First-principles data

At the HISS + one-dimensional multiphonon theory with HSE06 coupling level, Pt on the Ti site in rutile titanium dioxide (space group P4₂/mnm) (net spin 1 μB at charge -1 and 0 μB at charge -2) (remark: the spin is unsure; a lower electronic state was found; depends on the cell's size; such values missed their lab check badly, and real capture can be far faster) shows a direct multiphonon capture cross-section at 300 K (electron capture at charge -1) of 5e-17 cm².
According to HSE06 + one-dimensional multiphonon theory, N on the O site neighboring an interstitial H atom in InGaZnO₄ (IGZO) (space group P2/m) (with its cations ordered, on the O site with 2 Ga + 2 Zn neighbours at a mean 2.03 Å, net spin 1 μB at charge +1 and 0 μB at charge 0, in a metastable form at charge +1) (remark: one charge is never the lowest (negative U); the pair isn't bound at some charges; such values missed their lab check badly, and real capture can be far faster) has a direct multiphonon capture cross-section at 300 K (hole capture at charge 0) of 1.2e-15 cm², a direct multiphonon capture cross-section at 150 K (hole capture at charge 0) of 8.2e-16 cm², a direct multiphonon capture cross-section at 450 K (hole capture at charge 0) of 1.6e-15 cm², a direct multiphonon capture coefficient at 300 K (hole capture at charge 0) of 9.9e-09 cm³/s and an activation energy of the capture cross-section near 300 K (hole capture at charge 0) of 0.02 eV.
At the r2SCAN + one-dimensional multiphonon theory with HSE06 coupling level, Sr on the Hf site neighboring an interstitial Li atom in monoclinic hafnium oxide (net spin 1 μB at charge 0 and 0 μB at charge -1, in a metastable form at charge -1) (remark: one charge is never the lowest (negative U); the host also self-traps holes; from an extrapolated curve; such values missed their lab check badly, and real capture can be far faster) shows a direct multiphonon capture cross-section at 300 K (hole capture at charge -1) of 4.7e-16 cm².
According to r2SCAN + one-dimensional multiphonon theory with HSE06 coupling, Mg on the Si site neighboring a vacancy on the O sublattice in alpha-quartz silica (net spin 0 μB at charge 0 and 1 μB at charge -1, in a metastable form at charge 0) (remark: it has rearranged away from the named sites; the carrier changes its orbital on the way; one vibration describes it poorly; other routes probably dominate; such values missed their lab check badly, and real capture can be far faster) has a direct multiphonon capture cross-section at 300 K (hole capture at charge -1) of 5.3e-17 cm².
According to DD-r2SCAN + one-dimensional multiphonon theory with HSE06 coupling, Si on the Hf site neighboring a vacancy on the O sublattice in HfZrO₄ (HZO) (space group Pc) (on the O site with 2 Hf + 1 Zr neighbours at a mean 2.11 Å, net spin 0 μB at charge 0 and 1 μB at charge -1, in a metastable form at charge 0) (remark: one vibration describes it poorly; from an extrapolated curve; near or past the s-wave limit, so it only shows fast capture; such values missed their lab check badly, and real capture can be far faster) has a direct multiphonon capture cross-section at 300 K (electron capture at charge 0) of 5.6e-14 cm².
According to DD-r2SCAN + one-dimensional multiphonon theory with HSE06 coupling, W on In's site in zinc-blende InP (space group F-43m) (net spin 2 μB at charge +1 and 1 μB at charge 0) (remark: from an extrapolated curve; other routes probably dominate; such values missed their lab check badly, and real capture can be far faster) has a direct multiphonon capture cross-section at 300 K (electron capture at charge +1) of 1.7e-20 cm².
According to HISS + one-dimensional multiphonon theory with HSE06 coupling, Sn on Si's site next to Zn on Si's site in diamond cubic Si (space group Fd-3m) (net spin 1 μB at charge -1 and 0 μB at charge -2) (remark: such values missed their lab check badly, and real capture can be far faster) has a direct multiphonon capture cross-section at 300 K (electron capture at charge -1) of 1.1e-17 cm².
At the HSE06 + one-dimensional multiphonon theory level, K on the Ga site in monoclinic gallium oxide (on the Ga site with 6 O neighbours at a mean 2.00 Å, net spin 1 μB at charge -1 and 0 μB at charge -2) (remark: one charge is never the lowest (negative U); the carrier changes its orbital on the way; such values missed their lab check badly, and real capture can be far faster) shows a direct multiphonon capture cross-section at 300 K (electron capture at charge -1) of 1.1e-21 cm², a direct multiphonon capture cross-section at 150 K (electron capture at charge -1) of 4.4e-23 cm², a direct multiphonon capture cross-section at 450 K (electron capture at charge -1) of 9.9e-21 cm², a direct multiphonon capture coefficient at 300 K (electron capture at charge -1) of 2.5e-14 cm³/s and an activation energy of the capture cross-section near 300 K (electron capture at charge -1) of 0.14 eV.
According to HISS + one-dimensional multiphonon theory with HSE06 coupling, a vacancy on the O sublattice in tetragonal germanium dioxide (net spin 1 μB at charge +1 and 0 μB at charge 0) (remark: one charge is never the lowest (negative U); other routes probably dominate; depends on where the coupling is taken; such values missed their lab check badly, and real capture can be far faster) has a direct multiphonon capture cross-section at 300 K (hole capture at charge 0) of 6.9e-24 cm².
According to HSE06 + one-dimensional multiphonon theory, Sn on the Mg site in MgO (magnesium oxide) (space group Fm3̄m) (net spin 1 μB at charge +1 and 0 μB at charge 0) (remark: one charge is never the lowest (negative U); such values missed their lab check badly, and real capture can be far faster) has a direct multiphonon capture cross-section at 300 K (electron capture at charge +1) of 7.9e-14 cm², a direct multiphonon capture cross-section at 150 K (electron capture at charge +1) of 1.3e-13 cm², a direct multiphonon capture cross-section at 450 K (electron capture at charge +1) of 7.5e-14 cm², a direct multiphonon capture coefficient at 300 K (electron capture at charge +1) of 1.6e-06 cm³/s and an activation energy of the capture cross-section near 300 K (electron capture at charge +1) of -0.01 eV.
At the HSE06 + one-dimensional multiphonon theory level, N on the O site in HfSiO₄ (hafnium silicate) (space group I4₁/amd) (net spin 0 μB at charge +1 and 1 μB at charge 0) (remark: one charge is never the lowest (negative U); the same atoms are lower as another defect; the spin is unsure; a lower electronic state was found; the carrier changes its orbital on the way; one vibration describes it poorly; other routes probably dominate; such values missed their lab check badly, and real capture can be far faster) shows a direct multiphonon capture cross-section at 300 K (hole capture at charge 0) of 1.5e-20 cm², a direct multiphonon capture cross-section at 150 K (hole capture at charge 0) of 4.1e-24 cm², a direct multiphonon capture cross-section at 450 K (hole capture at charge 0) of 2.7e-19 cm², a direct multiphonon capture coefficient at 300 K (hole capture at charge 0) of 9.1e-14 cm³/s and an activation energy of the capture cross-section near 300 K (hole capture at charge 0) of 0.23 eV.
At the HSE06 + one-dimensional multiphonon theory level, F on N's site next to Mn on Ga's site in wurtzite GaN (space group P63mc) (net spin 4 μB at charge 0 and 5 μB at charge -1) (remark: one charge is never the lowest (negative U); may be a broken-symmetry spin state; it has rearranged away from the named sites; such values missed their lab check badly, and real capture can be far faster) shows a direct multiphonon capture cross-section at 300 K (electron capture at charge 0) of 5.2e-16 cm², a direct multiphonon capture cross-section at 150 K (electron capture at charge 0) of 8e-18 cm², a direct multiphonon capture cross-section at 450 K (electron capture at charge 0) of 2.3e-15 cm², a direct multiphonon capture coefficient at 300 K (electron capture at charge 0) of 1.4e-08 cm³/s and an activation energy of the capture cross-section near 300 K (electron capture at charge 0) of 0.12 eV.